DFT results

Within r2SCAN meta-GGA, TlIO4 (space group I4_1/a) is found to have a density ρ of 5.93 g/cm³, an energy relative to the most stable decomposition products of 140 meV atom⁻¹ and a crystal binding energy relative to isolated atoms of 2.81 eV atom⁻¹.